First-principles data

a-HfO₂ with an OH site density of 6.7 sites/nm², trichloro(cyclopentadienyl)hafnium adsorbed on a full inhibitor layer of acetylacetone (enol) (bound by Hacac + OH* → C5H7O2* + H2O; 3.3 per nm²), less one molecule per cell,, 1.19 nm² of surface per supercell / transition-state theory on HSE06-D3(BJ)//r2SCAN+rVV10 (remark: not checked against measurements; one patch of a glass that a learned potential made; with estimated vibrations) / log10 of the rate constant of molecular desorption in s⁻¹ (150 °C): 11.3 / log10 of the rate constant of molecular desorption in s⁻¹ (250 °C): 12.6
bare TiN(100), tricarbonyl(trimethylenemethane)ruthenium adsorbed on a full inhibitor layer of methanesulfonic acid (bound by MeSO3H → CH3SO3* + ½ H2; 5.6 per nm²), 1.78 nm² cell / transition-state theory on optB88-vdW//r2SCAN+rVV10 (remark: not checked against measurements; its electronic state is in doubt; with estimated vibrations) / log10 of the rate constant of molecular desorption in s⁻¹ (150 °C): 12.8
Si0.5Ge0.5(100)-(2×1), with one H on each dimer atom, GeCl4 adsorbed, 1.22 nm² cell / transition-state theory on r2SCAN+rVV10 (remark: not checked against measurements; one random arrangement of the alloy) / log10 of the rate constant of molecular desorption in s⁻¹ (150 °C): 12.9
clean W(110) surface, W(CO)6 adsorbed on a full inhibitor layer of butanethiol (bound by BuSH → C4H9S* + ½ H2; 6.1 per nm²), 1.48 nm² of surface per supercell / transition-state theory on optB88-vdW//r2SCAN+rVV10 (remark: not checked against measurements; with estimated vibrations) / log10 of the rate constant of molecular desorption in s⁻¹ (150 °C): 12.6